Calculated properties

r2SCAN+rVV10 predicts that In4ZrSe2S6 (space group R3m) has an E_f of -0.95 eV per atom.